DFT results

compound & system & functional & remark & 0 K thermochemical limit for the reaction [eV] \\
\hline
gas-phase dissociative ionization e⁻ + AlMe3(SMe2) → AlMe3 + Me2S⁺ + 2 e⁻ & - & CCSD(T)//ωB97X-D3(BJ) & not checked against measurements & 9.38 \\
gas-phase dissociative ionization e⁻ + Cu(acac)(N2) → Cu(N2)⁺ + acac + 2 e⁻ & acac: acetylacetonato & PBE0-D3(BJ)//ωB97X-D3(BJ) & not checked against measurements & 10.94 \\
the gas-phase dissociative ionization e⁻ + SiHMe2 → SiHMe⁺ + CH3 + 2 e⁻ & - & CCSD(T)//ωB97X-D3(BJ) & not checked against measurements & 11.08 \\
reaction SiHFClBr(g) + e⁻ → SiHClBr⁺(g) + F⁻(g) + e⁻ & - & ωB97M-V//ωB97X-D3(BJ) & not checked against measurements & 10.87 \\
dissociative ionization of gas-phase GeH$_{2}$(PH$_{3}$) by electron impact to give GeH(PH$_{3}$)⁺ + H + 2e⁻ & - & ωB97M-V//ωB97X-D3(BJ) & not checked against measurements & 9.60 \\
gas-phase electron-impact dissociative ionization e + BCl$_{2}$(OH) → BCl$_{2}$⁺ + OH + 2e & - & PBE0-D3(BJ)//ωB97X-D3(BJ) & not checked against measurements & 13.57 \\
electron-induced cleavage of a free MoF$_{4}$(NH$_{2}$) molecule into neutral MoF$_{4}$, the NH$_{2}$⁺ fragment ion and 2 outgoing electrons & - & ωB97M-V//ωB97X-D3(BJ) & not checked against measurements & 14.04 \\
reaction IrH(CO)$_{4}$(g) + e⁻ → Ir(CO)$_{4}$⁺(g) + H⁻(g) + e⁻ & - & ωB97M-V//ωB97X-D3(BJ) & not checked against measurements & 9.13 \\